First-principles data

Q: What does HSE06 hybrid DFT give for a vacancy on the As sublattice (V_As) in Ge3As2Se6 (R-3m)?
A: The (0/-1) CTL above the VBM is 0.00 eV, the (0/-1) CTL below the CBM is 0.57 eV, the (-1/-2) CTL above the VBM is 0.00 eV, the (-1/-2) CTL below the CBM is 0.57 eV, the (-2/-3) CTL above the VBM is 0.00 eV and the (-2/-3) CTL below the CBM is 0.57 eV.

Q: What does r²SCAN+rVV10 give for Sn3Se4 (0001) (R-3m) (top layer Se, then Sn)?
A: The work function φ is 5.27 eV.

Q: What does r²SCAN with HSE06 band edges give for a vacancy on the N sublattice (V_N) in BeAl2SiN4 (I-42m)?
A: The ZPL (e⁻ capture at q = +2) is 3.62 eV, the relaxation energy for electron capture in charge state +2 is 1.17 eV, the average phonon energy for electron capture in charge state +2 is 67 meV, the HR factor S, lower limit (e⁻ capture, charge state +2) is 17.6, the classical electron capture barrier for charge state +2 is 1.28 eV and the luminescence peak if a centre of charge +2 captures an electron radiatively is 2.45 eV.

Q: What does r2SCAN meta-GGA give for a neutral vacancy on the N sublattice (V_N) in Y3AlN (Pm-3m) (in the nitrogen-rich limit)?
A: The formation energy without structural relaxation is 5.13 eV.

Q: What does HSE06 hybrid DFT give for the (001) surface of Eu2GeB2O8 (Pbcn) (ending in B over half a plane of Ge, 2 O and O, from the bulk band edges)?
A: The electron affinity χ is 5.78 eV.

Q: What does r2SCAN meta-GGA give for foordite tin niobate (100) (top layer half a layer of Sn, then O)?
A: The outward shift δz of outer Sn atoms with respect to mid-slab is -0.47 Å.

Q: What does HSE06 hybrid DFT give for Zr2Ru3Sb2 (01-15) (R3m) (top layer Zr, then Ru and Sb, from the bulk band edges)?
A: The ionization energy is 3.35 eV.

Task: estimate the r²SCAN+rVV10 result for C22H24CuN4O4 (111) (P-1) (top layer H, then half a layer of H, half a layer of H and NH, from the bulk band edges).
Answer: electron affinity χ 2.74 eV

Task: estimate the r2SCAN meta-GGA result for Mg on Hf's site next to interstitial Li in monoclinic HfO2 (P21/c) (remark: at or just beyond a band edge in HSE06).
Answer: (-1/-2) CTL above the VBM 4.94 eV

Task: estimate the r²SCAN on a learned potential's paths result for Al_i diffusion in BaRu2Al9 (P6/mmm) (path: the easiest).
Answer: activation energy for migration 1.09 eV

Task: estimate the r²SCAN+rVV10 result for Cd4ZnTe5 (11-20) (R3m) (top layer Cd4ZnTe5, then Cd4ZnTe5).
Answer: theoretical electronic band gap of the surface 1.15 eV

Task: estimate the r²SCAN with HSE06 band edges result for Ba vacancy in cubic BaSnO3 (Pm-3m).
Answer: (-1/-2) CTL above the VBM 0.77 eV and (-1/-2) CTL below the CBM 1.74 eV

Task: estimate the DD-RSH-CAM result for a vacancy on the O sublattice (V_O) in inverse spinel magnesium gallate (Imma) (8i site at (0.24, 0.25, 0.0)) (remark: further charges may be stable).
Answer: (+2/+1) CTL above the VBM 4.16 eV, (+2/+1) CTL below the CBM 1.97 eV, (+1/0) CTL above the VBM 4.23 eV and (+1/0) CTL below the CBM 1.91 eV

Q: What does r²SCAN with HSE06 band edges give for a Fe atom occupying a Hf lattice site (Fe_Hf) in Hf2ON2 (I4/mmm)?
A: The emission FWHM at 300 K for electron capture in charge state 0 is 0.60 eV.

Q: What does HSE06 hybrid DFT give for K3SbSe3 (210) (P213) (top layer Sb, then K and Se, from the bulk band edges)?
A: The ionization energy is 4.76 eV.

Task: estimate the HSE06 hybrid DFT result for Al_i diffusion in calcium fluoride (fluorite-type, +3 charge state) (remark: 2 of the search's elastic bands or relaxations gave no result, which could hide a lower path; r2SCAN's value in the smaller cell, where this and the later corrections are taken, differs from the larger cell's by 0.24 eV; this method missed its lab check).
Answer: migration energy barrier for 3D percolation 1.88 eV

Task: estimate the r²SCAN+U result for BaCr2(P2O7)2 (01-1) (P-1) (top layer O (out of CrO), then Cr (out of CrO) and O).
Answer: surface energy γ 0.88 J m⁻²

Q: What does r²SCAN with HSE06 band edges give for V on Al's site in θ-Al2O3 (C2/m) (site 4i at 0.34 0 0.18) (remark: further charges may be stable)?
A: The number of unpaired electrons in the +2 charge state is 0.00, the number of unpaired electrons in the +1 charge state is 1, the number of unpaired electrons in the 0 charge state is 2 and the number of unpaired electrons in the -1 charge state is 3.

Task: estimate the r²SCAN with HSE06 band edges result for a vacancy on the S sublattice (V_S) in SrLuCuS3 (Cmcm) (Wyckoff position 8f (0, 0.37, 0.56)) (remark: further charges may be stable).
Answer: ZPL (e⁻ capture at q = +2) 1.17 eV, relaxation energy for electron capture in charge state +2 0.68 eV, average phonon energy for electron capture in charge state +2 18 meV, HR factor S, lower limit (e⁻ capture, charge state +2) 38.1, classical electron capture barrier for charge state +2 0.09 eV and luminescence peak if a centre of charge +2 captures an electron radiatively 0.48 eV

Q: What does HSE06 hybrid DFT give for Y on the W site (Y_W) in YWN3 (C2/c)?
A: The (+3/+2) CTL above the VBM is 0.62 eV, the (+3/+2) CTL below the CBM is 2.75 eV, the (+2/+1) CTL above the VBM is 1.80 eV, the (+2/+1) CTL below the CBM is 1.58 eV, the (+1/-3) CTL above the VBM is 2.05 eV and the (+1/-3) CTL below the CBM is 1.32 eV.

Q: What does r²SCAN+rVV10 with HSE06 band edges give for interstitial H in 3R-MoSe2 (R3m) (in the growth that favours it most)?
A: The energy of formation for net charge +1 with the electron chemical potential at the VBM is 0.91 eV, the energy of formation for net charge 0 with the electron chemical potential at the VBM is 1.91 eV and the energy of formation for net charge -1 with the electron chemical potential at the VBM is 3.50 eV.

Q: What does r²SCAN with HSE06 band edges give for a vacancy on the Sr sublattice (V_Sr) in Sr3ZnPdO6 (R-3c)?
A: The (-1/-2) CTL above the VBM is 0.91 eV and the (-1/-2) CTL below the CBM is 2.91 eV.

Task: estimate the r2SCAN meta-GGA result for NdNi4Cd (100) (F-43m) (top layer half a layer of Cd, then 2 Ni).
Answer: scalar surface stress ½ Tr f (positive if tensile) 1.3 N/m

Task: estimate the DD-RSH-CAM result for Te on the Zn site (Te_Zn) in wurtzite zinc telluride (P63mc).
Answer: (-1/-2) CTL above the VBM 1.76 eV and (-1/-2) CTL below the CBM 1.07 eV